Calculated properties

formula; space group; case; theory; result
Ta8CoSi3; Cmme, orthorhombic; partner: Cu(111), face: (0 1 0); r2SCAN+rVV10; "adhesion energy per unit area on Cu(111) calculated with r2SCAN+rVV10 4.64 J/m2; Wad/W_coh with Cu(111) (r²SCAN+rVV10) 1.25"
TaPtBe; Pnma; partner: Cu(111); r2SCAN+rVV10; adhesion energy per unit area on Cu(111) calculated with r2SCAN+rVV10 3.86 J/m2
PrIr4Ga; P-6m2, hexagonal; partner: Cu(111); r2SCAN+rVV10; "adhesion energy per unit area on Cu(111) calculated with r2SCAN+rVV10 3.04 J/m2; Wad/W_coh with Cu(111) (r²SCAN+rVV10) 0.82"
Lu2HfTi3Ga3N3; Cm; partner: Cu(111); r2SCAN+rVV10; "adhesion energy per unit area on Cu(111) calculated with r2SCAN+rVV10 3.99 J/m2; Wad/W_coh with Cu(111) (r²SCAN+rVV10) 1.07"
Hf2WC3; P63/mmc, hexagonal; partner: Cu(111), face: (0 0 1); r2SCAN+rVV10; adhesion energy per unit area on Cu(111) calculated with r2SCAN+rVV10 4.29 J/m2
Ir5BeZn2GaAl; P4mm; partner: Cu(111); r2SCAN+rVV10; adhesion energy per unit area on Cu(111) calculated with r2SCAN+rVV10 4.22 J/m2
ZrTi2W2AlC4; P63/mmc, hexagonal; partner: Cu(111); r2SCAN+rVV10; adhesion energy per unit area on Cu(111) calculated with r2SCAN+rVV10 4.37 J/m2
Ir3ZnGa2; P4/mmm, tetragonal; partner: Cu(111), face: (0 0 1); r2SCAN+rVV10; "adhesion energy per unit area on Cu(111) calculated with r2SCAN+rVV10 4.36 J/m2; Wad/W_coh with Cu(111) (r²SCAN+rVV10) 1.17"
Lu2Ti4Ga3N3; Cmcm, orthorhombic; partner: Cu(111); r2SCAN+rVV10; "adhesion energy per unit area on Cu(111) calculated with r2SCAN+rVV10 3.74 J/m2; Wad/W_coh with Cu(111) (r²SCAN+rVV10) 1.01"
HfMoB2; Amm2, orthorhombic; partner: Cu(111); r2SCAN+rVV10; "adhesion energy per unit area on Cu(111) calculated with r2SCAN+rVV10 3.73 J/m2; Wad/W_coh with Cu(111) (r²SCAN+rVV10) 1.00"
Hf3B2N2; P63/mmc, hexagonal; partner: Cu(111); r2SCAN+rVV10; "adhesion energy per unit area on Cu(111) calculated with r2SCAN+rVV10 3.19 J/m2; Wad/W_coh with Cu(111) (r²SCAN+rVV10) 0.86; interfacial energy γ with the copper (111) surface calculated using r2SCAN+rVV10 1.99 J/m2"